First-principles data

| Formula | Symmetry | System | Theory | Remark | Computed electronic band gap [eV] | experiment |
|---|---|---|---|---|---|---|
| VSiC<sub>2</sub> | P3m1, No. 156 | uniaxial strain ε = -1% along [11-20] | HSE06 | - | 0.00 | - |
| Bi<sub>3</sub>RuFe<sub>2</sub>O<sub>9</sub> | P-3m1, No. 164 | - | HSE06 | - | 0.00 | - |
| In<sub>2</sub>Ga<sub>2</sub>P<sub>3</sub>As | Pm, No. 6 | under biaxial strain of +1.5% in the (001) plane, other dimensions fixed | PBEsol | - | 0.16 | - |
| LiAgAlInS<sub>4</sub> | I-4, No. 82 | - | SG4 | - | 1.82 | - |
| HfTi<sub>5</sub>C<sub>4</sub> | P3m1, No. 156 | at p = 8 GPa | rev-vdW-DF2 | - | 0.00 | - |
| LaInSe<sub>3</sub> | R3m, No. 160 | - | HSEsol | - | 1.20 | - |
| Ba<sub>3</sub>CaS<sub>4</sub> | I4/mmm, No. 139 | - | DD-RSH-CAM | - | 3.79 | - |
| Ni<sub>2</sub>FeGaN | P4/mmm, No. 123 | - | LDA | - | 0.00 | - |
| C<sub>2</sub>H<sub>4</sub>S<sub>2</sub> | Pna2<sub>1</sub>, No. 33 | at p = 4.5 GPa | LDA | - | 1.45 | - |
| VSe | P63/mmc | +2% biaxial strain in the (0001) plane, other dimensions held | r2SCAN | not the ground state; doubtful: the gap is so narrow that the bands may be crossed or inverted | 0.04 | - |
| MoRh | P4/mmm | -2.4% biaxial strain in the (001) plane, other dimensions held | r2SCAN | - | 0.00 | unstrained MoRh (phase not stated): band gap = 0 eV (a metal, no gap) |
| In<sub>4</sub>Al<sub>2</sub>PAs<sub>5</sub> | P3m1, No. 156 | - | HSEsol | - | 1.02 | - |
| Mg5PbSSe5 | R3 | - | evGW0@r2SCAN | - | 3.06 | - |
| Ni3Pt5Si4 | I-42m | I-42m order with 42% unlike pairs | HSE06 | - | 0.00 | - |
| C6H2F4O2 | P21/c | - | DD-RSH-CAM | - | 6.57 | - |
| CrHfCN | Fdd2 | - | HSE12s | - | 0.00 | - |